With DFT (PBE), we obtain for SnGeSTe (R3m) a ΔHf of -0.2 eV per atom.